{"formula": "orthorhombic perovskite LaScO₃", "case": "(010)-oriented surface, against: InP", "xc": "r²SCAN+rVV10", "semilocal ionization energy [eV]": 4.62, "semilocal EA [eV]": 0.12}
{"formula": "CeNiZn", "sg": "No. 189", "case": "(11-21)-oriented surface", "xc": "r²SCAN", "surface formation energy [J/m2]": 1.14}
{"formula": "ZnIn₂TeS₃", "sg": "No. 6", "xc": "r²SCAN+rVV10", "formation enthalpy [eV atom⁻¹]": -0.68}
{"formula": "Zr₇SnMo₁₆O₆₄", "sg": "No. 12", "xc": "rev-vdW-DF2", "cell volume per atom [Å3/atom]": 15.6}
{"formula": "AgCdGaSe₃", "sg": "No. 122", "case": "elements: metals", "xc": "HSE06", "formation energy of the most stable exchange antisite pair [eV]": 0.23}
{"formula": "Pd₅AgSn₃", "sg": "No. 193", "case": "(10-10)-oriented surface", "xc": "RPBE", "RPBE ΔE_ads(*H) [eV]": -0.08}
{"formula": "Mg₂₄Zn₇MoTe₃₂", "sg": "No. 111", "xc": "HSE06", "computed band-gap energy [eV]": 1.18}
{"formula": "TbAsS", "sg": "No. 62", "xc": "r²SCAN", "degree of elongation of the equilibrium particle shape": 1.09, "ECS flatness": 1.214, "Wulff area fraction of the main facet family [%]": 51, "average surface energy of the equilibrium crystal shape [J/m2]": 0.73, "E_form (5 nm NP) [eV atom⁻¹]": -1.691, "Wulff shape sphericity Ψ": 0.90}
{"formula": "Y₁₆BiMo₁₅O₄₈", "sg": "No. 2", "xc": "r²SCAN+U", "magnetization M [Bohr magnetons per atom]": 0.04}
{"formula": "Sc₂Rh₆P", "sg": "No. 225", "xc": "r²SCAN", "ρ_calc [g/cm³]": 8.96, "formation energy ΔE_cp relative to the most competing phases [meV per atom]": -30, "cohesive energy E_c [eV atom⁻¹]": 5.76, "density of states at the Fermi energy [per eV per atom]": 0.79}
{"formula": "hexagonal perovskite Ba₃MgRu₂O₉", "case": "(10-14)-oriented surface", "xc": "r²SCAN", "surface formation energy [J/m2]": 1.17}
{"formula": "CCl2F2", "sg": "Fdd2", "xc": "r²SCAN+rVV10", "incompressibility [GPa]": 9}
{"formula": "anti-K2NiF4-type Ca₄Bi₂O", "case": "Bi vacancy defect", "xc": "the study of a defect in DD-RSH-CAM (with r²SCAN+rVV10's lattice and size correction)", "energy distance from the anion vacancy's deepest charge transition level to the closer band edge with the DD-RSH-CAM hybrid functional [eV]": 0.43}
{"formula": "Nb₃Se₂", "sg": "No. 164", "xc": "rev-vdW-DF2", "magnetization M [Bohr magnetons per atom]": 0.00}
{"formula": "Er₂SbCl₂", "sg": "No. 164", "xc": "r²SCAN+D4", "incompressibility [GPa]": 30}
{"formula": "K2Pt(CN)6", "sg": "P-31m", "case": "start: r²SCAN", "xc": "G0W0@r²SCAN", "smallest direct quasiparticle gap from G0W0 on top of r2SCAN [eV]": 9.30, "energy difference between the lowest direct and fundamental quasiparticle gaps (G₀W₀, r²SCAN starting point) [eV]": 0.00}